the aqueous cleavage of the Si-N bond of Si(NH2)(OH)2-N(SiH3)2 (a cluster model of silicon nitride) by water (helped by NH3), 3 further explicit waters, etchant at 1 mol/L, associative path by ωB97M-V/C-PCM//B3LYP-D4 (remark: this method missed its lab check; in ωB97M-V/SMD it lies below a neighboring minimum, so is no barrier from that side) => free energy of the third activated complex (H transfer) relative to the sum of the individual reactant free energies at 25 °C 62.8 kJ/mol, Gibbs energy ΔG of the fourth TS (silicon–nitrogen bond cleavage and hydrogen transfer) relative to the separate reactants at 25 °C 68.7 kJ/mol
the aqueous cleavage of the Si-N bond of Si(NH2)2(OH)-NHSiH3 (a cluster model of silicon nitride) by F⁻, 4 further explicit waters, etchant at 1 mol/L, associative path by ωB97M-V/SMD//B3LYP-D4 (remark: this method missed its lab check; in ωB97M-V/SMD it lies below a neighboring minimum, so is no barrier from that side) => TS3 free energy vs. free reactants (H transfer with Si-N bond rupture, 25 °C) 53.2 kJ/mol
H3PO4-mediated Si–N bond cleavage in the SiF3-NHSiH3 cluster model of SiN_x in water, 2 further explicit waters, etchant at 1 mol/L, associative path by ωB97M-V/C-PCM//B3LYP-D4 (remark: this method missed its lab check; no saddle was found, so a constrained structure stands in for it) => ΔG‡ for Si-N bond cleavage via TS3 measured from the separated reactants at 25 °C 20.5 kJ/mol
acid hydrolysis of the Si–Ge bond in the SiGe cluster model Si(OH)3-GeH3 by aqueous H3O⁺, 3 further explicit waters, etchant at 1 mol/L, associative path by r²SCAN-D4/SMD//B3LYP-D4 (remark: this method missed its lab check; in ωB97M-V/SMD it lies below a neighboring minimum, so is no barrier from that side; probably too high, as the hydronium must stay beside the bond) => G(TS3, 3 H transfers) − ΣG(isolated reactants) at 25 °C 78.7 kJ/mol
the aqueous cleavage of the Si-Ge bond of Si(OH)2F-GeH3 (a cluster model of SiGe) by HF, 3 further explicit waters, etchant at 1 mol/L, associative path by r²SCAN-D4/SMD//B3LYP-D4 (remark: this method missed its lab check; in ωB97M-V/SMD it lies below a neighboring minimum, so is no barrier from that side) => G(TS3, 2 H transfers) − ΣG(isolated reactants) at 25 °C 25.4 kJ/mol
O-O-bond-conserving cleavage of the Si-N bond of Si(NHSiH3)2(OH)-NHSiH3 by anionic HO2⁻ in water (cluster model of silicon nitride), 3 further explicit waters, etchant at 1 mol/L, associative path by ωB97M-V/SMD//B3LYP-D4 (remark: this method missed its lab check; in ωB97M-V/SMD it lies below a neighboring minimum, so is no barrier from that side) => ΔG‡ for Si-N bond cleavage via TS3 measured from the separated reactants at 25 °C 27.2 kJ/mol
aqueous cleavage of the Si-O bond of Si(OH)3-OAs(OH)2 (a cluster model of arsenic-doped oxide) by HF2⁻ with NH4⁺, 3 further explicit waters, etchant at 1 mol/L, its parts already together, associative path by LC-ωPBE-D3(BJ)/SMD//B3LYP-D4 (remark: this method missed its lab check; in ωB97M-V/SMD it lies below a neighboring minimum, so is no barrier from that side) => ΔG‡ for Si-O bond cleavage via TS3 measured from the separated reactants at 25 °C 33.3 kJ/mol
Si-O bond breaking by HF2⁻(aq) in SiO2 modeled as a SiF3-OSi(OH)3 cluster, 6 further explicit waters, etchant at 1 mol/L, associative path by LC-ωPBE-D3(BJ)/SMD//B3LYP-D4 (remark: this method missed its lab check; in ωB97M-V/SMD it lies below a neighboring minimum, so is no barrier from that side) => free energy of the third activated complex (H transfer) relative to the sum of the individual reactant free energies at 25 °C -42.4 kJ/mol
the aqueous cleavage of the Ti-O bond of Ti(OSiH3)2(OH)-OSiH3 (a cluster model of a silicate of Ti) by F⁻, 3 further explicit waters, etchant at 1 mol/L, a path on which the metal first binds the new group by ωB97M-V/C-PCM//B3LYP-D4 (remark: this method missed its lab check; the vibrations don't confirm a saddle; includes the metal's uptake of water; the metal may hold too few waters; forms with a further bridge, which can be much lower, were left out) => ΔG‡ for Ti-O bond cleavage via TS3 measured from the separated reactants at 25 °C 14.3 kJ/mol
Si–O bond cleavage in SiF3-OTi(OH)3 (titanium silicate cluster model) by OH⁻ in aqueous solution, 3 further explicit waters, etchant at 1 mol/L, associative path by LC-ωPBE-D3(BJ)/SMD//B3LYP-D4 (remark: this method missed its lab check; in ωB97M-V/SMD it lies below a neighboring minimum, so is no barrier from that side; includes the metal's uptake of water; the metal may hold too few waters; forms with a further bridge, which can be much lower, were left out) => free energy of the third activated complex (H transfer) relative to the sum of the individual reactant free energies at 25 °C -40.5 kJ/mol
aqueous-phase attack of the OH⁻ ion that cleaves the Si–N bond of Si(OH)3-NHSiH3 (a cluster representing silicon nitride), 1 further explicit water, etchant at 1 mol/L, associative path by r²SCAN-D4/SMD//B3LYP-D4 (remark: this method missed its lab check; in ωB97M-V/SMD it lies below a neighboring minimum, so is no barrier from that side; with so few waters the separated reactants lie too high, so the etchant seems too reactive) => TS3 free energy vs. free reactants (H transfer with Si-N bond rupture, 25 °C) 8.5 kJ/mol
Ti-O bond scission by aqueous HF2⁻ in Ti(OH)3-OSi(OH)3 (a model cluster for Ti silicate), 3 further explicit waters, etchant at 1 mol/L, a path on which the metal first binds the new group by r²SCAN-D4/SMD//B3LYP-D4 (remark: this method missed its lab check; includes the metal's uptake of water; the metal may hold too few waters; forms with a further bridge, which can be much lower, were left out) => free energy of the third activated complex (H transfer) relative to the sum of the individual reactant free energies at 25 °C -46.4 kJ/mol